DFT results

Mo$_{6}$NbTi [P4/mmm]
functional: r2SCAN
theoretical band gap E$_{g}$: 0.00 eV

B$_{2}$PSb [R3m], pressurized to 12 GPa
functional: LDA
theoretical band gap E$_{g}$: 0.25 eV